DFT-HSE06 run on vacancy on the Ga site near the interface of Al2O3 and As-terminated In0.5Ga0.5As (001), 5.4 Å into the In0.5Ga0.5As from interface 1, the upper As-terminated (001) face of In0.5Ga0.5As against Al2O3, at a site bonded to 4 As (remark: one site in one model; this method missed its lab check) finished: one third of the trace of the 75As hyperfine tensor A, atom with the most spin, charge state -2 = 324.3 MHz